DFT results

Calculations on a neutral Hf vacancy in Hf4CuSi (P4/mcc) (24-atom cell) with DFT-r2SCAN yield a mean outward shift of the defect site's first shell of neighbours of -0.024 Å and a largest shift of a host atom of 0.465 Å.
Calculations on the point defect Hf$_\text{Fe}$ (q = 0) (site 2 of 3) in rhombohedral ScHf$_{2}$Fe$_{9}$ (R$\bar{3}$m) (36-atom cell) with DFT-r2SCAN yield a mean outward shift of the defect site's first shell of neighbours of 0.077 Å and a largest shift of a host atom of 0.147 Å.
Calculations on a neutral Ga vacancy in CsGaBr4 (Pnma) (24-atom cell) with DFT-PBEsol yield a mean outward shift of the defect site's first shell of neighbours of -0.171 Å and a largest shift of a host atom of 2.090 Å.
With DFT-r2SCAN, we obtain for the point defect V$_\text{Yb}$ (q = 0) (14-fold site) in tetragonal Yb$_{5}$Cu$_{2}$Cd (I4/mcm) (32-atom cell) a mean outward shift of the defect site's first shell of neighbours of -0.031 Å and a largest shift of a host atom of 0.188 Å.
Calculations on the point defect Ba$_\text{K}$ (q = 0) in orthorhombic K$_{2}$BaCuN$_{6}$O$_{12}$ (Fmmm) (44-atom cell) with DFT-r2SCAN yield a mean outward shift of the defect site's first shell of neighbours of -0.141 Å and a largest shift of a host atom of 0.235 Å.
Calculations on the point defect As$_\text{Ag}$ (q = 0) in rhombohedral Li$_{2}$CaAg$_{2}$As$_{2}$ (R$\bar{3}$m) (28-atom cell) with DFT-r2SCAN yield a mean outward shift of the defect site's first shell of neighbours of 0.038 Å and a largest shift of a host atom of 0.418 Å.
With DFT-r2SCAN, we obtain for a neutral In-on-Sb antisite in In4PAsSb2 (P-4m2) (32-atom cell) a mean outward shift of the defect site's first shell of neighbours of -0.003 Å and a largest shift of a host atom of 0.092 Å.
Calculations on a neutral Ta vacancy in TaRu3B (Pm-3m) (35-atom cell) with DFT-r2SCAN yield a mean outward shift of the defect site's first shell of neighbours of 0.101 Å and a largest shift of a host atom of 0.118 Å.
Calculations on the point defect Mg$_\text{Zn}$ (q = 0) in tetragonal MgCd$_{2}$ZnSe$_{4}$ (P$\bar{4}$2m) (32-atom cell) with DFT-HSE06 yield a mean outward shift of the defect site's first shell of neighbours of 0.082 Å and a largest shift of a host atom of 0.083 Å.
Calculations on a neutral Ga vacancy in Ga2Al2P3As (C2) (32-atom cell) with DFT-PBEsol yield a mean outward shift of the defect site's first shell of neighbours of -0.120 Å and a largest shift of a host atom of 0.279 Å.
Calculations on a neutral Al vacancy (next to 6 Al and 6 Zr) in HfZr3Al2C2 (P3m1) (32-atom cell) with DFT-r2SCAN yield a mean outward shift of the defect site's first shell of neighbours of -0.001 Å and a largest shift of a host atom of 0.120 Å.
With DFT-r2SCAN, we obtain for the point defect V$_\text{Al}$ (q = 0) (site 1 of 3) in orthorhombic InAl$_{3}$As$_{4}$ (I2$_{1}$2$_{1}$2$_{1}$) (32-atom cell) a mean outward shift of the defect site's first shell of neighbours of -0.132 Å and a largest shift of a host atom of 0.185 Å.